Calculated properties

- TiV2N (P4/nmm, tetragonal): SevenNet-l3i5 (machine-learned potential) GH 66.06 GPa, E_VRH 177.1 GPa, C11 348.9 GPa, C12 174.7 GPa, C13 102.7 GPa, C33 251.3 GPa
- KNaTiWN4 (I-4): MACE-MPA-0 (machine-learned potential) GH 22.01 GPa, E_VRH 56.12 GPa, C11 81.19 GPa, C12 18.37 GPa, C13 30.53 GPa, C33 54.63 GPa
- HgZn3Se3Te (P3m1, trigonal): PET-OMat-S (machine-learned potential) GH 19.10 GPa, E_VRH 50.40 GPa, C11 67.67 GPa, C12 33.73 GPa, C13 31.04 GPa, C33 95.48 GPa
- GeSi3C3Sn (Pm, monoclinic): PET-OMAD-S (machine-learned potential) GH 89.64 GPa, E_VRH 222.3 GPa, ν_VRH 0.240, theoretical Vickers hardness (Hv, empirical model) 13.54 GPa, polycrystalline longitudinal elastic wave velocity vl 7.487 km s⁻¹, transverse wave speed cT in a polycrystalline solid 4.380 km s⁻¹
- Ca2RuGaN (P4/mmm, tetragonal): PET-OMat-S (machine-learned potential) GH 44.31 GPa, E_VRH 112.2 GPa, C11 132.8 GPa, C12 12.02 GPa, C13 44.75 GPa, C33 336.7 GPa
- Ba3Mg2Cu2As4 (P-3m1, trigonal): PBEsol GH 36.54 GPa, E_VRH 89.55 GPa, C11 106.6 GPa, C12 32.99 GPa, C13 30.04 GPa, C33 91.56 GPa
- MgBeSe2 (Cm, monoclinic): PET-OMAD-S (machine-learned potential) GH 26.72 GPa, E_VRH 69.58 GPa, ν_VRH 0.302, polycrystalline longitudinal elastic wave velocity vl 5.001 km s⁻¹, transverse wave speed cT in a polycrystalline solid 2.663 km s⁻¹, Debye temperature (elastic) 320.7 K
- Sr5Se4Te (I4/m): PET-OMat-S+D3(BJ) (machine-learned potential) GH 27.01 GPa, E_VRH 66.35 GPa, C11 91.11 GPa, C12 20.58 GPa, C13 10.93 GPa, C33 99.33 GPa
- Ag2Tl2S3Se (C2, monoclinic): PET-MAD-S 1.6 (machine-learned potential) GH 11.62 GPa, E_VRH 32.35 GPa, ν_VRH 0.392, polycrystalline longitudinal elastic wave velocity vl 3.232 km s⁻¹, transverse wave speed cT in a polycrystalline solid 1.360 km s⁻¹, Debye temperature (elastic) 153.7 K
- HfMn4Zn (F-43m, cubic): MACE-MPA-0 (machine-learned potential) GH 64.20 GPa, E_VRH 168.6 GPa, C11 223.2 GPa, C12 113.7 GPa, C44 71.45 GPa, highest phonon frequency at q = 0 for the cell used in the calculation 237.9 cm-1
- Zr3ScCd4 (I4mm, tetragonal): MACE-MPA-0 (machine-learned potential) GH 29.18 GPa, E_VRH 75.72 GPa, C11 86.26 GPa, C12 51.32 GPa, C13 50.75 GPa, C33 83.58 GPa
- CuAgCdGeS3Se (P1, triclinic): LC-ωPBE GH 25.02 GPa, E_VRH 67.36 GPa, highest phonon frequency at q = 0 for the cell used in the calculation 416.7 cm-1, mixing energy relative to Ag2CdGeS3Se and Cu2CdGeS3Se in the Cm structure 4.852 meV per atom, ν_VRH 0.346, polycrystalline longitudinal elastic wave velocity vl 4.549 km s⁻¹